First-principles data

Formula & Symmetry & System & Functional & Remark & Substitutional energy [eV] \\
\hline
Mg8LaSb6 & R-3 & As replacing Sb (As(Sb)), 1 out of 12 & GGA-PBEsol & - & -0.4 \\
Hf3Zr5N8 & P-1 & C substituting for N (site 2 of 4), 1 in 16 & SevenNet-0 (machine-learned potential) & - & 1.3 \\
tetragonal PbO & - & As replacing Pb (As(Pb)), 1 out of 16 & r²SCAN+rVV10 & doubtful & 1.5 \\
CaAgBi & Cmc2_1 & Pt replacing Ag (Pt(Ag)), 1 out of 8 & r²SCAN+D3(BJ)+SOC & doubtful: it includes the strain energy of another functional's geometry & -0.5 \\
Pt4NiCu11 & Fmmm & Mg replacing Cu (Mg(Cu)) (site 5 of 5), 1 out of 22 & SCAN+rVV10 & doubtful: it includes the strain energy of another functional's geometry & -1.1 \\
Pt9CuSn2 & P4/mmm & Au replacing Pt (Au(Pt)) (site 4 of 4), 1 out of 18 & PET-OMat-S (machine-learned potential) & - & 0.3 \\
La2Au4CuGa3 & P-4m2 & Co replacing Au (Co(Au)) (site 2 of 3), 1 out of 16 & r²SCAN & doubtful: it includes the strain energy of another functional's geometry & 1.0 \\
La2Cu3AuAs4 & C222 & P replacing As (P(As)) (site 3 of 3), 1 out of 12 & HSE & - & 0.0 \\
Mg2CuAlSe4 & I-42m & Na substituting for Mg, 1 in 8 & r²SCAN & - & 1.6 \\
Nb4AlC2P & P-6m2 & Ge replacing Al (Ge(Al)), 1 out of 4 & PET-OMat-S (machine-learned potential) & - & -0.1 \\
Li2AgTlCl6 & R3 & Ge replacing Tl (Ge(Tl)), 1 out of 4 & PET-OMat-S+D3(BJ) (machine-learned potential) & - & 0.0 \\
Cd2ZnSSe2 & P3m1 & Hg replacing Zn (Hg(Zn)), 1 out of 4 & TPSS & doubtful: it includes the strain energy of another functional's geometry & 1.0 \\
TaRuCoZn & F-43m & Pt replacing Ru (Pt(Ru)), 1 out of 8 & MACE-MPA-0 (machine-learned potential) & - & -0.3 \\
TaCo2Cu & Fm-3m & Mn replacing Ta (Mn(Ta)), 1 out of 8 & r²SCAN & doubtful: it includes the strain energy of another functional's geometry & 0.9 \\
HfTaB4 & P6/mmm & vanadium replacing Hf, 1 out of 4 & r²SCAN+rVV10 & - & 1.3 \\
Sn8Ge7Si & P1 & Al substituting for Sn (site 3 of 8), 1 in 16 & DFT-LDA & - & 0.0 \\
Ca3AsClBr2 & P4/mmm & Ge replacing As (Ge(As)), 1 out of 4 & r²SCAN & - & 3.0 \\
In3GaP2As2 & R3m & Sn replacing P (Sn(P)) (site 1 of 4), 1 out of 12 & HSE & doubtful: it includes the strain energy of another functional's geometry & 2.0 \\
Sc2GaAlN4 & P2/m & Sn substituting for Al, 1 in 4 & r²SCAN & - & 4.4 \\
Pd3In & Pm-3m & Be substituting for Pd, 1 in 24 & r²SCAN+SOC & - & -0.2 \\
pyrite-type PdN2 & - & Li replacing Pd (Li(Pd)), 1 out of 16 & PET-MAD-S 1.6 (machine-learned potential) & - & -2.2 \\
CaAu2In2 & P-1 & Cd replacing In (Cd(In)) (5-fold site), 1 out of 12 & r²SCAN+SOC & doubtful: it includes the strain energy of another functional's geometry & 0.2 \\
BeHg6Te7 & R3 & Zn replacing Hg (Zn(Hg)) (site 1 of 2), 1 out of 12 & SevenNet-l3i5 (machine-learned potential) & - & -0.6 \\
Mo3S2SeTe3 & Cm & vanadium replacing Mo (next to 1 S, 2 Se and 3 Te), 1 out of 15 & r²SCAN+rVV10 & - & -0.1 \\